First-principles data

1. Te replacing Ge or Si at the interface between Si0.5Ge0.5 and the Si(110) substrate, at a coverage of 1.19 × 10¹⁴ atoms cm⁻²: HSE06 (remark: the alloy is an ordered stand-in) energy of segregation from the silicon interior to the interface -0.04 eV, impurity segregation energy (interface minus bulk Si0.5Ge0.5) 0.01 eV, site energy inside Si0.5Ge0.5 with respect to that inside Si -0.05 eV
2. W2C(101)/La2O2S(0001) contact: r2SCAN+rVV10 with HSE06 band edges (remark: this method failed a lab check: a barrier's change between two metals on one substrate) φ_Bn 1.03 eV, φ_Bp 3.05 eV